DFT results

According to r2SCAN-D4//ωB97X-D3(BJ), the gas-phase dissociative ionization e⁻ + ZnMe(CH2tBu) → Zn(CH2tBu) + CH3⁺ + 2 e⁻ (remark: not checked against measurements) has a 0 K thermochemical threshold energy of 13.04 eV.

According to rev-vdW-DF2, SiCl3 on Mo(111) (remark: this method missed its lab check; some starts fell apart, so it may be short-lived) has an energy of formation from HCl(g), SiH4(g) and H2(g) of -5.03 eV.